{"formula": "Zr3Ta3In2", "sg": "I4mm", "xc": "PBEsol", "formation energy from the elements [eV/atom]": -0.12}
{"formula": "Na2ZnBr2I2", "sg": "P1", "xc": "r²SCAN", "formation energy from the elements [eV/atom]": -1.38}
{"formula": "MgHg2ZnTe4", "sg": "I-4", "xc": "LDA", "remark": "doubtful: it includes the strain energy of another functional's geometry", "formation energy from the elements [eV/atom]": -0.38}
{"formula": "Sc3NiGa3Ge2", "sg": "P-62m", "xc": "r2SCAN+rVV10", "formation energy from the elements [eV/atom]": -0.76}
{"formula": "LaNiRuGe2", "sg": "I-4m2", "xc": "PBEsol", "formation energy from the elements [eV/atom]": -0.66}
{"formula": "Zr2InB", "sg": "R-3m", "xc": "r²SCAN", "formation energy from the elements [eV/atom]": -0.54}
{"formula": "Fe3Pt2Pd3", "sg": "P-4m2", "xc": "revTPSS", "remark": "doubtful: it includes the strain energy of another functional's geometry", "formation energy from the elements [eV/atom]": -0.12}
{"formula": "K2ZrCu2S4", "sg": "C2/m", "xc": "PET-OMat-S (machine-learned potential)", "formation energy from the elements [eV/atom]": -1.11}
{"formula": "211 MAX phase Nb2AlC", "xc": "r²SCAN", "formation energy from the elements [eV/atom]": -0.63}
{"formula": "ScInAl2O6", "sg": "Cm", "xc": "PBEsol", "formation energy from the elements [eV/atom]": -2.75}
{"formula": "La2AgAuIn4", "sg": "Amm2", "xc": "HSE06", "formation energy from the elements [eV/atom]": -0.60}
{"formula": "In8PAs4Sb3", "sg": "R3m", "xc": "PET-MAD-S 1.6 (machine-learned potential)", "formation energy from the elements [eV/atom]": -0.30}
{"formula": "Ni7Sn3", "sg": "C2/m", "xc": "LDA", "remark": "doubtful: it includes the strain energy of another functional's geometry", "formation energy from the elements [eV/atom]": -0.10}
{"formula": "In3AlO", "sg": "Pm-3m", "xc": "MACE-MPA-0 (machine-learned potential)", "formation energy from the elements [eV/atom]": -0.24}
{"formula": "Pd4Al3Ga3", "sg": "Pm", "case": "Pm order with 50% unlike pairs", "xc": "r²SCAN", "formation energy from the elements [eV/atom]": -0.68}
{"formula": "Mg2TiHg", "sg": "P4/mmm", "xc": "WC", "formation energy from the elements [eV/atom]": -0.08}
{"formula": "MnCo7", "sg": "Im-3m", "xc": "PET-OMat-S (machine-learned potential)", "formation energy from the elements [eV/atom]": 0.07}
{"formula": "Ag12In3Bi", "sg": "Im-3m", "xc": "PET-OMAD-S (machine-learned potential)", "formation energy from the elements [eV/atom]": -0.02}
{"formula": "MgSc2Rh", "sg": "P4/mmm", "xc": "LDA", "formation energy from the elements [eV/atom]": -0.54}
{"formula": "Ta3Nb4Ir6", "sg": "R-3m", "xc": "PET-OMat-S (machine-learned potential)", "formation energy from the elements [eV/atom]": -0.54}
{"formula": "Ti3Cu2Al", "sg": "P4/mmm", "xc": "PBEsol", "formation energy from the elements [eV/atom]": -0.19}
{"formula": "Mn4NbGa3", "sg": "I4/mmm", "xc": "PBEsol", "formation energy from the elements [eV/atom]": -0.17}
{"formula": "Mn3Ag11", "sg": "C2/m", "xc": "SevenNet-l3i5 (machine-learned potential)", "formation energy from the elements [eV/atom]": 0.12}
{"formula": "MgHgSeTe", "sg": "P3m1", "xc": "PBEsol", "formation energy from the elements [eV/atom]": -0.56}
{"formula": "SrCF", "sg": "C2/m", "xc": "PET-MAD-S 1.6 (machine-learned potential)", "formation energy from the elements [eV/atom]": -2.23}
{"formula": "Sr2LiAgP2", "sg": "Pmm2", "xc": "PBEsol", "formation energy from the elements [eV/atom]": -0.84}
{"formula": "TiCr5Al2", "sg": "P-4m2", "xc": "HSE06", "remark": "doubtful: it includes the strain energy of another functional's geometry", "formation energy from the elements [eV/atom]": 0.65}
{"formula": "Sr4Pt3P", "sg": "Pmm2", "xc": "PET-OMat-S (machine-learned potential)", "formation energy from the elements [eV/atom]": -0.87}
{"formula": "Co5Pd2", "sg": "Immm", "case": "spins ferromagnetic", "xc": "GAM", "remark": "doubtful: it includes the strain energy of another functional's geometry", "formation energy from the elements [eV/atom]": 0.08}
{"formula": "C8H2I4O4", "sg": "C2/m", "xc": "r2SCAN+D3(BJ)", "formation energy from the elements [eV/atom]": -0.34}
{"formula": "Sc2Pt11AuIn2", "sg": "I4/mmm", "xc": "vdW-DF-cx", "remark": "doubtful: it includes the strain energy of another functional's geometry", "formation energy from the elements [eV/atom]": -0.70}
{"formula": "Ni2CuGa", "sg": "P4/mmm", "xc": "LDA", "formation energy from the elements [eV/atom]": -0.31}